First-principles data

According to r2SCAN, VNbWRu3 (space group P4mm, #99) has a density of states within about 0.2 eV of the Fermi level of 0.862 states/eV per atom.
At the SG4 level, Al3Se2S (space group C2/c) shows a density of states within about 0.4 eV of the Fermi level of 0.406 states/eV per atom.
According to SCAN+rVV10, Ta2MoO8 (space group Cmmm) (remark: doubtful: it includes the strain energy of another functional's geometry) has a formation energy of -2.71 eV/atom.
At the PBEsol+DMFT level, CrGa (space group Pm-3m) (+0.8% uniaxial strain along [111]) shows a calculated band gap of 0.00 eV.
According to PBEsol, PbZn2SnS4 (space group Pmmm, #47) has a density of states within about 0.2 eV of the Fermi level of 0.203 states/eV per atom.
According to vdW-DF2, ScInS2 (space group R3m, #160) has a formation energy of -1.56 eV/atom.
According to PBEsol, RuPdAs (space group F-43m) has a density of states within about 0.2 eV of the Fermi level of 0.446 states/eV per atom, a mean Fermi velocity of 6.446 10⁵ m/s, a shear modulus (Hill average) of 77.86 GPa, a Young's modulus (Hill average) of 206.9 GPa, an elastic constant C11 of 346.1 GPa and an elastic constant C12 of 129.6 GPa.
According to WC, ordered SnSe0.75Te0.25 (space group Cmmm, #65) (remark: doubtful: it includes the strain energy of another functional's geometry) has a formation energy of -0.39 eV/atom.
At the SG4 level, CaLaPTe (space group R3m, #160) shows a mean electron effective mass of 0.34 m_e.
At the r2SCAN level, Au2SnBi (space group Cm) shows a volume of 24.4 Å³/atom.
At the HSE06 level, ScPtAu7 (space group Imm2, #44) shows a density of states within about 0.2 eV of the Fermi level of 0.313 states/eV per atom.
According to PBEsol, Cr4Mo3 (space group C2/m, #12) has a volume of 13.1 Å³/atom.
According to HSE06, PbSe3 (space group P21/m) has a calculated smallest direct gap of 0.528 eV.
According to HLE17, CaAg2S2 (space group I41/amd, #141) has a mean electron effective mass of 0.40 m_e.
According to HSE06, CaSn2Te3 (space group P-3m1) (+1% biaxial strain in the (0001) plane) has a calculated smallest direct gap of 0.950 eV, a hole mass (harmonic mean over directions) of 0.154 m_e, an energy relative to the unstrained cell of 1.263 meV/atom and a mean in-plane stress, positive in tension of 0.632 GPa.
According to PBEsol+SOC, tetragonal YC2 (space group I4/mmm) (-2% uniaxial strain along [110]) has a density of states within about 0.2 eV of the Fermi level of 0.247 states/eV per atom, a mean Fermi velocity of 9.477 10⁵ m/s, an energy relative to the unstrained cell of 4.011 meV/atom and a uniaxial stress, positive in tension of -4.946 GPa.
According to LDA, LiNbIrAl (space group P-42m, #111) (under biaxial strain of +1.6% in the (100) plane) has a density of states within about 0.4 eV of the Fermi level of 0.278 states/eV per atom.
According to PBEsol, BaMgPH (space group P4/nmm, #129) (remark: without LO-TO splitting) has a highest zone-center phonon frequency of 837 cm-1.
According to r2SCAN+rVV10, C6H18I2N2Pd (space group C2/m, #12) has a formation energy of -0.29 eV/atom.
According to r2SCAN, Sn2Mn3S3Se2 (space group R3m, #160) has a net magnetic moment of 1.42 μB/atom.
According to PBEsol+DMFT, Heusler LuNi2Sn (space group Fm-3m, #225) has a calculated band gap of 0.00 eV.
According to TM, Nb2Re7 (space group P-3m1, #164) has a density of states within about 0.2 eV of the Fermi level of 0.816 states/eV per atom.
According to r2SCAN, Ti4ZrC2Se (space group P-6m2) has a density of states within about 0.2 eV of the Fermi level of 0.377 states/eV per atom.
According to HSE12s, RuCoCuAl (space group P4mm, #99) (shear strain of +4.5% between the [001] and [110] directions) (remark: doubtful: the run may have ended in a false, metastable or unconverged electronic or spin state) has a net magnetic moment of 0.67 μB/atom.